Computed values

formula; case; functional; remark; result
amorphous In-Ga-Zn-O (In:Ga:Zn = 1:4:1); "hydroxyl's H at interstitial H (charge -1; with two electrons trapped on metals)"; LAK on r2SCAN geometries; "such values missed their lab check, which had only other elements; a learned potential made the glass; some sites may ionize in a larger cell; some sites aren't minima in HSE06; most sites include a lasting rearrangement of the glass; most sites are probably less stable than at charge +1"; "magnitude of the ²H NQCC C_Q, 34-site average 0.235 MHz; ²H C_Q magnitude (min. of 34 sites) 0.083 MHz; ²H nuclear quadrupole coupling constant C_Q (absolute value, maximum over 34 sites) 0.314 MHz; 1σ width of the distribution of ²H quadrupolar coupling (C_Q) magnitudes over 34 sites 0.055 MHz; average of abs(C_Q) for hydrogen-2 over the 7 sites where the O it is bound to is bonded to 2 Ga 0.219 MHz; average absolute value of C_Q(²H) across the 7 O–H sites whose O has 1 In and 1 Ga bonded neighbors 0.250 MHz"
amorphous In-Ga-Zn-O (In:Ga:Zn = 1:2:1); H on metal at an O vacancy holding two H (charge 0); DFT-r2SCAN; "such values missed their lab check, which had only other elements; a learned potential made the glass; some sites include a lasting rearrangement of the glass"; size of the quadrupole coupling C_Q of ²H, mean over the 3 sites where it's bonded to 1 In and 1 Zn 0.069 MHz